HSE06 run on C dangling bond (backed by three C, a C on a Si site of the top layer) with added Br near the interface of SiO2 on the polar faces of 4H-SiC (model 4), 1.1 Å deep in 4H-SiC, interface 1, Si-face (0001) 4H-SiC/SiO2 (remark: one site in one model; shallow levels aren't counted; a lower structure may be missing; its depth differs with its charge) finished: stable charge across the gap of 4H-SiC = 0.00 e